CsAgTe [P4/nmm] by r²SCAN -> B_0 19 GPa
Ge6SiO8 [F-43m] by r²SCAN -> B_0 44 GPa
Li2ZnGeSe4 [I-4] by r²SCAN+rVV10 -> B_0 40 GPa
Sn4Te3Se [Pm-3m] by r²SCAN+rVV10 -> B_0 48 GPa
MgInAlSiO6 [P2_1] by r²SCAN -> B_0 234 GPa
Si5O(AsO4)6 [P-31c] by r²SCAN -> B_0 81 GPa
AlO(OH) [I4/m] by r²SCAN -> B_0 123 GPa [experimental value: AlO(OH) (phase not stated): bulk modulus = 134 GPa]
NbVC2 [P6_3/mmc] by r²SCAN -> B_0 307 GPa